We ran r2SCAN on the Σ35 (513)[11-2] symmetric tilt grain boundary in fcc Ag (remark: not checked against measurements) and found that its separation energy per unit area with respect to the crystal's relaxed free surfaces is 1.74 J/m² and its Griffith work of fracture of the perfect crystal on the boundary planes is 2.19 J/m².
When the Σ55 (9-52)[11-2] symmetric tilt grain boundary in bcc Ta is calculated with r2SCAN (remark: not checked against measurements; may depend on the cell's size), the separation energy per unit area with respect to the crystal's relaxed free surfaces is 4.31 J/m².